Computed values

Q: What does GGA-PBEsol give for CdMgO2 in P-4m2?
A: The mass density is 5.027 g cm⁻³, the mean distance to the closest neighbouring atom is 2.038 angstrom, the cell length a is 3.383 angstrom, the unit-cell parameter c is 4.870 angstrom and the mean Cd–neighbor distance (4 nearest neighbors) is 2.192 angstrom.